Computed values

At the r2SCAN-D4/SMD//B3LYP-D4 with no outer waters level, the aqueous half-reaction [WO2Cl(OH)2(H2O)]⁻ + H⁺ + e⁻ → [WOCl(OH)3(H2O)]⁻ (remark: the same calculation in ωB97M-V/SMD missed its lab check; the method's mean absolute error on like measurements is 0.26 V) shows an E⁰ vs. standard hydrogen electrode of -0.76 V.
At the DFT (r2SCAN) level, an O atom (bonded to 1 Ga and 3 Zn; 3.87 Å from the defect) at an O vacancy (charge +2; the missing O was bonded to 4 Zn; nearest metals Zn at 1.9 Å, Zn at 2.0 Å, Zn at 2.3 Å, Zn at 2.4 Å and Ga at 2.9 Å) in Ga-Zn-O in the amorphous phase (Ga:Zn at. ratio 1:5) (remark: not checked against measurements; a learned potential made the glass; without the cell's charged background, about 0.2 eV higher per unit of positive charge; with the core hole its sign may differ) shows an initial-state contribution to the O 1s binding energy shift from the average over O atoms in the defect-free film of 0.36 eV and an O 1s binding energy shift in the initial-state approximation, relative to the same atom without the defect of 0.10 eV.
According to B2GP-PLYP-D3(BJ)//ωB97X-D3(BJ), the gas-phase dissociative ionization e⁻ + W(CO)4(thf) → W(CO)3(thf) + CO⁺ + 2 e⁻ (thf: tetrahydrofuran) (remark: not checked against measurements) has a thermochemical threshold E_th(0 K) of 15.97 eV.
According to DFT (r2SCAN), AlP (F-43m) at 6.25% Si occupancy of the P site (1.5×10²¹ Si atoms per cm³) (without spin-orbit coupling, periodic arrangement of neutral dopant atoms, undoped bulk r2SCAN cell dimensions) (remark: not checked against measurements; its carriers are neither clearly free nor bound) has a CBM energy of the doped crystal relative to the pristine CBM, after alignment at the host cores of 0.068 eV, a conduction-band-edge spectral weight after doping of 99 % and a fraction of the conduction band edge state on silicon of 2.1 %.
According to G0W0@ωB97X-D3(BJ)//ωB97X-D3(BJ), gaseous NiH (name: nickel monohydride) (remark: not checked against measurements) has a negative of the energy of occupied level 1 relative to vacuum, counted from the highest, degenerate levels grouped of 7.9 eV, a negative of the energy of occupied level 2 relative to vacuum, counted from the highest, degenerate levels grouped of 8.7 eV, a negative of the energy of occupied level 3 relative to vacuum, counted from the highest, degenerate levels grouped of 9.4 eV, a negative of the energy of occupied level 4 relative to vacuum, counted from the highest, degenerate levels grouped of 10.3 eV, a negative of the energy of occupied level 5 relative to vacuum, counted from the highest, degenerate levels grouped of 11.0 eV and a negative of the energy of occupied level 6 relative to vacuum, counted from the highest, degenerate levels grouped of 11.0 eV.
At the LAK with a full core hole on r2SCAN geometries level, an O atom (neighbours Zn at 1.91 Å (which has 4 O), Zn at 1.93 Å (4 O), Zn at 2.02 Å (4 O), Zn at 2.03 Å (4 O)) in amorphous Ga-Zn oxide (Ga:Zn = 1:2) (defect-free, quenched sample 7, 1 eV broadening, energy scale calibrated to ZnO's measured peak) (remark: not checked against measurements; a learned potential made the glass) shows a σ_peak (O K-edge absorption, 1st of 2 peaks) of 1.23 Mb and an oxygen K-edge photoabsorption cross section at peak 2 of 2 of 0.34 Mb.
According to ωB97M-V/C-PCM//B3LYP-D4, aqueous H3PO4 cleavage of the Si-O bond of Si(CH3)2-O in the ring cluster Si(CH3)2O(SiH2O)2 (model of a low-k organosilicate dielectric) (3 added explicit waters, c(etchant) = 1 mol/L, associative path instead of the lowest path located) (remark: this method missed its lab check) has a Gibbs energy of activation at 25 °C taken as the largest increase from the reactants or any preceding minimum of 115.1 kJ mol⁻¹.
At the RPBE//rev-vdW-DF2 level, H2 on Mo(321) with 10.8 preadsorbed O atoms per nm² (A = 1.11 nm²) (remark: the same calculation in rev-vdW-DF2 missed its lab check on clean surfaces) shows a surface binding energy of the adsorbate, E_b (negative if bound) of -0.15 eV.
According to hybrid DFT (HSE06), the indium–vacancy pair in α-germanium (ground-state configuration in each charge state) has an algebraically smallest eigenvalue of P_ij, the elastic dipole tensor, in the 0 charge state (positive if the crystal expands) of -15.7 eV, an intermediate principal elastic dipole component, charge 0 (sign convention: positive = expansive) of -5.7 eV and a P_1 in the 0 charge state (elastic dipole principal values ordered P_1 ≥ P_2 ≥ P_3, positive for dilatation of the crystal) of -0.6 eV.
At the rev-vdW-DF2 level, a bilayer of GaSe-type GaInS2 (S-In-Ga-S from the bottom) on SnS2 sliding from AbC AbbA to AbC BccB stacking (atomic planes listed from the bottom, A/B/C for anions, layers strained to share one in-plane unit cell) (remark: not checked against measurements; this method probably binds layers somewhat too strongly) shows an interlayer binding energy (in AbC AbbA stacking) of 16.45 meV/Å², an interlayer sliding barrier for sliding away from AbC AbbA stacking of 17.00 meV per unit cell, an energy barrier per interface area for sliding out of AbC AbbA stacking of 1.430 meV/Å^2 and an interlayer sliding barrier for sliding away from AbC BccB stacking of 15.45 meV per unit cell.
According to hybrid DFT (HSE06), Bi on Al's site in Ga3AlP4 (P-43m) (an ordered alloy) has a 300 K emission peak width (FWHM) for capture of a VBM hole by the 0 charge state of 0.21 eV.
According to LAK ΔSCF on r2SCAN geometries, the metal atom (of those within 4 Å) whose 1s level changes most at interstitial H (charge +1) in Ga-Zn-O in the amorphous phase (Ga:Zn at. ratio 1:1) (remark: not checked against measurements; a learned potential made the glass; without the cell's charged background, about 0.2 eV higher per unit of positive charge; some sites include a lasting rearrangement of the glass) has a lowest shift in Zn 2p core-electron binding energy (ΔCEBE) among 14 zinc sites, measured from the zinc mean in the defect-free film of -0.18 eV and a highest Zn 2p core-level shift among 14 Zn sites, relative to the mean Zn 2p binding energy of the defect-free film of 0.94 eV.